Computed values

Compound; Case; Theory; Result
gaseous AlBr3(C2H4)⁻; doublet, anion of: tribromo(ethylene)aluminium; ωB97X-D3(BJ); "central atom–ligand distance d(Al–Br) 2.336 Å; minimum center–ligand bond length r(Al–C) 1.990 Å; largest Al–C separation between centre and ligand 2.832 Å; min ∠Br-Al-Br 108 deg; max. bond angle Br-Al-Br 109 deg; smallest Br-Al-C2H4 angle 101 degrees"
intermediate in the gas-phase ligand-exchange reaction TaBr5 + AlI3 → TaBr4I + AlBrI2; singlet, with both the reactant and the product bonds; ωB97X-D3(BJ); "aluminum–bromine distance for the bond that the reaction forms 2.38 Å; Mayer bond order of the Al–Br bond formed in the reaction 0.74"
MoO2Br2 + AlH3 → MoH(O)2Br + AlH2Br TS (ligand exchange, gas phase); on the singlet surface; ωB97X-D3(BJ); "forming Al–Br bond length 3.27 Å; forming-bond Al-Br Mayer BO 0.10"
intermediate of the gas-phase ligand exchange TiBr4 + Al(N(CH3)2)3 → Ti(N(CH3)2)Br3 + Al(N(CH3)2)2Br; singlet, with both the reactant and the product bonds; ωB97X-D3(BJ); "aluminum–bromine distance for the bond that the reaction forms 2.38 Å; Mayer bond order of the Al–Br bond formed in the reaction 0.68"
TiBr4 + Al(CH3)3 → Ti(CH3)Br3 + Al(CH3)2Br TS (ligand exchange, gas phase); singlet pathway, elementary step 1 of 2; ωB97X-D3(BJ); "aluminum–bromine distance for the bond that the reaction forms 2.65 Å; Mayer bond order of the Al–Br bond formed in the reaction 0.28"
gas-phase TiBr4 + Al(CH3)3 ligand-exchange product complex before dissociation into Ti(CH3)Br3 and Al(CH3)2Br; S = 0; ωB97X-D3(BJ); "aluminum–bromine distance for the bond that the reaction forms 2.43 Å; Mayer bond order of the Al–Br bond formed in the reaction 0.59"
encounter complex for gas-phase conversion of TaBr5 and AlH(CH3)2 into TaHBr4 and Al(CH3)2Br by ligand exchange; S = 0; ωB97X-D3(BJ); "aluminum–bromine distance for the bond that the reaction forms 2.39 Å; Mayer bond order of the Al–Br bond formed in the reaction 0.62"
gaseous AlBrI⁻; singlet, anion of: bromoiodoaluminium; ωB97X-D3(BJ); "Al–Br separation 2.441 Å; Al–I separation 2.690 Å; ∠Br–Al–I 98 deg"
intermediate in the gas-phase ligand-exchange reaction ScBr3 + Al(CH3)2Cl → ScBr2Cl + Al(CH3)2Br; singlet, with both the reactant and the product bonds; ωB97X-D3(BJ); "aluminum–bromine distance for the bond that the reaction forms 2.49 Å; Mayer bond order of the Al–Br bond formed in the reaction 0.53"
intermediate in the gas-phase ligand-exchange reaction MoBr4 + AlCl3 → MoBr3Cl + AlBrCl2; multiplicity = 3, bonds present: both old and new; ωB97X-D3(BJ); "aluminum–bromine distance for the bond that the reaction forms 2.43 Å; Mayer bond order of the Al–Br bond formed in the reaction 0.60"
gas-phase BBr3 + AlCl3 ligand-exchange product complex before dissociation into BBr2Cl and AlBrCl2; S = 0; ωB97X-D3(BJ); "aluminum–bromine distance for the bond that the reaction forms 2.24 Å; Mayer bond order of the Al–Br bond formed in the reaction 1.18"
gaseous AlBrI2⁺; doublet, cation of: bromodiiodoaluminium; ωB97X-D3(BJ); "Al–Br separation 2.164 Å; central atom–ligand distance d(Al–I) 2.461 Å; ∠Br–Al–I 138 deg; angle subtended at Al by two I atoms 83 deg"
gas-phase MoO2Br2 + AlI3 ligand-exchange product complex before dissociation into MoO2BrI and AlBrI2; S = 0; ωB97X-D3(BJ); "aluminum–bromine distance for the bond that the reaction forms 2.33 Å; Mayer bond order of the Al–Br bond formed in the reaction 0.81"
gaseous AlBrI2⁻; doublet, anion of: bromodiiodoaluminium; ωB97X-D3(BJ); "Al–Br separation 2.350 Å; central atom–ligand distance d(Al–I) 2.571 Å; ∠Br–Al–I 108 deg; angle subtended at Al by two I atoms 107 deg"
intermediate in the gas-phase ligand-exchange reaction TiBr4 + AlCl3 → TiBr3Cl + AlBrCl2; singlet, with both the reactant and the product bonds; ωB97X-D3(BJ); "aluminum–bromine distance for the bond that the reaction forms 2.38 Å; Mayer bond order of the Al–Br bond formed in the reaction 0.71"